1. GeSi2 (space group I-4m2), -3% biaxial strain in the (001) plane, other dimensions held: PET-MAD-S 1.6 (machine-learned potential) ΔE vs. the undeformed cell 23.83 meV/atom, mean in-plane stress (negative in compression) -6.506 GPa
2. cubic AlAuYLi (space group F-43m): vdW-DF vL (polycrystal) 4.273 km/s, speed of sound (shear waves, polycrystal) 2.261 km/s, Debye temperature from elastic constants 280.4 K
3. monoclinic AlBN2 (space group Pm), biaxially strained by -0.75% in the (100) plane: rev-vdW-DF2 V/N 9.5 Å³ per atom
4. orthorhombic AuRb2As (space group Cmcm), lattice parameters set to Cs2AuAs values: PET-OMAD-S+D3(BJ) (machine-learned potential) (remark: doubtful: it relaxed to a cell whose proportions differ from the given one's by over 8%; without LO-TO splitting) highest optical phonon frequency at Γ 206 1/cm
5. orthorhombic ordered Hf0.5Zr0.5PtGa2 (space group Amm2): GGA-PBEsol D(E) averaged from about 0.2 eV below to about 0.2 eV above EF 0.385 states/eV per atom
6. monoclinic PtHf2Se2S2Te2 (space group Cm): r2SCAN+D3(BJ) V/N 24.8 Å³ per atom
7. tetragonal NiRhSb (space group P4/nmm): GGA-PBEsol intrinsic resistivity at 300 K 13.6 μΩ-cm
8. tetragonal Ag4Rh (space group I4/m), under uniaxial strain of +1.2% in the [001] direction: GGA-PBEsol calculated VBM–CBM gap 0.00 eV
9. K3InNb2O8 (space group P-3m1): SCAN+rVV10 direction-averaged hole mass mh (harmonic mean) 2.431 m_e
10. orthorhombic AgAuCu2Cs4 (space group Pmm2): r²SCAN (remark: doubtful: the cell and its end members may not have kept one structure) alloy formation enthalpy from the Pmm2 parent compounds Cs4Au3Ag and Cs4Cu3Ag -9.592 meV/atom
11. HfO2 (space group P42/nmc), -3% biaxial strain in the (110) plane: r²SCAN ΔE vs. the undeformed cell 32.14 meV/atom, mean in-plane stress (negative in compression) -16.43 GPa
12. orthorhombic ZnNiSc2 (space group Amm2), lattice parameters set to Y2NiZn values: SevenNet-l3i5 (machine-learned potential) frequency of the lowest Γ-point optical mode (negative values denote imaginary frequencies) 33.43 1/cm
13. monoclinic AcLi2BSe3S (space group Cm): GGA-PBEsol frequency of the lowest Γ-point optical mode (negative values denote imaginary frequencies) 78.27 1/cm, direction-averaged optical dielectric constant 6.688, direction-averaged n(0) 2.586
14. monoclinic Na2HOCl (space group P21/m): GGA-PBEsol V/N 15.0 Å³ per atom
15. ZrMo2O8 (space group Pmn21), +2% uniaxial strain along [001], other dimensions held: GGA-PBEsol calculated minimum direct band gap 3.313 eV
16. trigonal ordered Mg0.25Zn0.75S0.75Se0.25 (space group P3m1): PET-OMAD-S (machine-learned potential) average κL at 300 K 12.12 W/(m K), in-plane (⊥ c) lattice thermal conductivity at 300 K 13.68 W/(m K), c-axis lattice thermal conductivity at 300 K 8.979 W/(m K), direction-averaged lattice contribution to the thermal conductivity at 300 K with every element isotopically pure 12.58 W/(m K)
17. wolframite-type TaScO4, [010] axis strained by -3%, remaining dimensions unchanged: GGA-PBEsol frequency of the lowest Γ-point optical mode (negative values denote imaginary frequencies) 115.1 1/cm, direction-averaged optical dielectric constant 5.142, direction-averaged n(0) 2.268
18. PtNiCuAl3 (space group P3m1), -2.4% uniaxial strain along [1-100]: MACE-MPA-0 (machine-learned potential) ΔE vs. the undeformed cell 2.007 meV/atom, uniaxial normal stress (compression negative) -2.316 GPa
19. tetragonal Rh2RuLaB (space group P4/mmm): revTPSS ΔHf -0.47 eV/atom
20. cubic V4MoSc (space group F-43m), lattice parameters set to ScMoCr4 values: HISS frequency of the lowest Γ-point optical mode (negative values denote imaginary frequencies) -135.1 1/cm
21. rhombohedral ordered AlP0.4As0.2Sb0.4 (space group R3m), biaxially strained by -1% in the (0001) plane: GGA-PBEsol frequency of the lowest Γ-point optical mode (negative values denote imaginary frequencies) 38.41 1/cm
22. α-Mg2C3, +4.5% shear, axes [001] and [010]: r²SCAN static k value 10.2
23. rhombohedral AlPt2La (space group R-3m): vdW-DF2 D(E) averaged from about 0.2 eV below to about 0.2 eV above EF 0.616 states/eV per atom, Fermi velocity averaged over the Fermi surface 4.964 10⁵ m/s
24. triclinic ordered ZnGePSb0.5As0.5 (space group P1), (001)-plane biaxial strain: +2.4%, cell clamped out of plane: DD-RSH-CAM+SOC calculated minimum direct band gap 0.823 eV
25. rhombohedral InSe (space group R-3m): HSE06+D3 calculated VBM–CBM gap 1.16 eV [experimental value: InSe (γ): band gap = 1.25 eV (direct, bulk)]
26. orthorhombic PbCs2BrI3 (space group Immm), biaxially strained by +0.8% in the (001) plane: GGA-PBEsol direction-averaged optical dielectric constant 4.234, direction-averaged n(0) 2.058
27. monoclinic TaHfCa2Sb4 (space group P2/m): GGA-PBEsol Debye temperature from elastic constants 235.3 K
28. rhombohedral RbIF6 (space group R-3): r²SCAN ΔHf -2.06 eV/atom
29. hexagonal CrB2 (space group P63/mmc): HSE D(E) averaged from about 0.4 eV below to about 0.4 eV above EF 0.237 states/eV per atom
30. orthorhombic Ga3P2As (space group Imm2): HSE12s calculated VBM–CBM gap 2.11 eV
31. Zn6S5Te (space group Cm), -1% uniaxial strain along [010]: Stillinger-Weber (force field) frequency of the lowest Γ-point optical mode (negative values denote imaginary frequencies) 71.56 1/cm
32. rhombohedral BeK2Rb2AsP (space group R3m), under uniaxial strain of -3% in the [11-20] direction: r²SCAN unit-cell edge length c 26.60 Å, ρ_calc 2.473 g/cm³, mean nearest-neighbor separation 2.815 Å, d_min(P–first shell) 1.978 Å, first-shell P bond distance (max.) 1.978 Å, mean ε_trans 0.757 %